| compound | symmetry | case | theory | remark | ⁹¹Zr isotropic hyperfine coupling constant [MHz] |
|---|---|---|---|---|---|
| monoclinic ZrO2 | P21/c | Te on O's site, charge -1, spin 1/2, on the O site with 3 Zr at a mean 2.09 Å, about C1 symmetry, nucleus: Zr with 7 O at 2.04 to 2.30 Å, 3.07 Å from the atom with the most spin | r2SCAN on HSE06 geometries | hardly checked against measurements for such a metal; much of the isotropic part may be the PAW potential's error; the isotropic part is numerically unsure by about 3 MHz; the orbital term is left out, and may be large; the isotropic part lacks core polarization; in a test radical the isotropic part was over 25% off the all-electron value | 29.1 |
| HfZrO4 | Pc | Mg on Hf's site next to a vacancy of O, polar orthorhombic phase, Hf and Zr in alternate (001) planes, charge -1, spin 1/2, on the O site with 2 Hf and 1 Zr at a mean 2.11 Å, about C1 symmetry, nucleus: Zr with 6 O at 2.02 to 2.23 Å, with the most spin | PBEsol on HSE06 geometries | the isotropic part is numerically unsure by about 3 MHz; the isotropic part lacks core polarization | -90.1 |